First-principles data

r2SCAN+rVV10 gives initially bare Cu(110), after adsorbing 5.6 S per nm² (0.72 nm² cell) a no. of broken back bonds (whole cell) of 0.0.
r2SCAN+rVV10 predicts that mixed H/Br-terminated Si(100)-(2×1), made from the one-H-per-dimer-atom surface by replacing 6.8 H per nm² with Br (1.18 nm² cell) has a no. of broken back bonds (whole cell) of 0.0.
r2SCAN+rVV10 gives GaN (101̄0) surface, bare before adsorption, with 18.3 × 10¹⁴ F atoms/cm² adsorbed (0.99 nm² cell) (remark: a rebuilt layer, which a real surface needn't reach) a no. of broken back bonds (whole cell) of 21.
r2SCAN+rVV10 predicts that the otherwise bare (101̄0) surface of β-Si₃N₄ with 1.5 Cl adatoms per nm² (1.32 nm² cell) (remark: a rebuilt layer, which a real surface needn't reach) has a no. of broken back bonds (whole cell) of 3.
r2SCAN+rVV10 gives initially unpassivated aluminum (100) surface with oxygen adsorbed to an areal density of 3.1 atoms/nm² (1.27 nm² cell) (remark: a rebuilt layer, which a real surface needn't reach) a no. of broken back bonds (whole cell) of 8.
r2SCAN+rVV10 predicts that hydroxylated bixbyite In₂O₃(111) [3.4 bridging OH nm⁻², 0.6 OH nm⁻² → Cl] (1.78 nm² cell) has a no. of broken back bonds (whole cell) of 0.0.
r2SCAN+rVV10 gives a rearranged form of amorphous Al2O3 with OH, after adsorbing 1.8 HF per nm² (1.11 nm² cell) (remark: a rebuilt layer, which a real surface needn't reach; one patch of a glass that a learned potential made) a no. of broken back bonds (whole cell) of 1.
r2SCAN+rVV10 gives rearranged bare monoclinic HfO₂(001) after adsorption of 2.8 HCl/nm² (1.05 nm² cell) a no. of broken back bonds (whole cell) of 0.0.
r2SCAN+rVV10 gives initially bare anatase TiO2(101), after replacing 7.8 O per nm² by S (1.16 nm² cell) a no. of broken back bonds (whole cell) of 0.0.
r2SCAN+rVV10 predicts that initially bare Pt(111), after adsorbing 1.2 Br per nm² (0.80 nm² cell) (remark: r2SCAN+rVV10's magnetism here may be an artefact) has a no. of broken back bonds (whole cell) of 0.0.
r2SCAN+rVV10 gives initially unpassivated ruthenium (0001) surface with sulfur adsorbed to an areal density of 7.9 atoms/nm² (0.76 nm² cell) a no. of broken back bonds (whole cell) of 0.0.
r2SCAN+rVV10 gives initially bare wurtzite ZnO(101̄0) after O → 2 F substitution of 8.9 O per nm² (1.34 nm² cell) a no. of broken back bonds (whole cell) of 0.0.
r2SCAN+rVV10 predicts that hydroxylated rutile SnO2(110), with 4.7 terminal OH and 4.7 bridging OH per nm², after adsorbing 0.8 HCl per nm² (1.29 nm² cell) (remark: sensitive to the slab's thickness) has a no. of broken back bonds (whole cell) of 0.0.
r2SCAN+rVV10 predicts that F-adsorbed monolayer MoS₂ at a coverage of 11.5 F nm⁻² (1.40 nm² cell) (remark: a rebuilt layer, which a real surface needn't reach; its electronic state is in doubt) has a no. of broken back bonds (whole cell) of 28.
r2SCAN+rVV10 predicts that initially unpassivated nickel (111) surface with sulfur adsorbed to an areal density of 4.8 atoms/nm² (0.62 nm² cell) has a no. of broken back bonds (whole cell) of 0.0.
r2SCAN+rVV10 gives a rearranged form of bare C54-TiSi2(001), after adsorbing 11.5 Cl per nm² (1.57 nm² cell) (remark: a rebuilt layer, which a real surface needn't reach) a no. of broken back bonds (whole cell) of 34.
r2SCAN+rVV10 predicts that Cl-substituted hydroxylated MgO(111) (13.1 bridging OH/nm² before substitution, 6.6 OH/nm² replaced) (0.92 nm² cell) has a no. of broken back bonds (whole cell) of 0.0.
r2SCAN+rVV10 gives AlN(10-10), with one OH on each top Al and one H on each top N, after adsorbing 8.6 HF per nm² (0.93 nm² cell) (remark: a rebuilt layer, which a real surface needn't reach; the starting surface has a lower form) a no. of broken back bonds (whole cell) of 16.
r2SCAN+rVV10 predicts that α-quartz SiO2(0001) with 9.7 geminal silanols per nm², after replacing 3.5 OH per nm² by Cl (1.44 nm² cell) has a no. of broken back bonds (whole cell) of 0.0.
r2SCAN+rVV10 gives initially bare α-MoO3(010), after adsorbing 3.1 HF per nm² (1.29 nm² cell) (remark: the slab may be too thin) a no. of broken back bonds (whole cell) of 0.0.
r2SCAN+rVV10 gives InP (110) surface, bare before adsorption, with 12.2 × 10¹⁴ F atoms/cm² adsorbed (1.47 nm² cell) (remark: a rebuilt layer, which a real surface needn't reach) a no. of broken back bonds (whole cell) of 7.
r2SCAN+rVV10 gives H-covered diamond(100) at 2.0 H atoms/nm², starting from the clean (2×1) symmetric-dimer surface (1.01 nm² cell) (remark: r2SCAN+rVV10's magnetism here may be an artefact) a no. of broken back bonds (whole cell) of 0.0.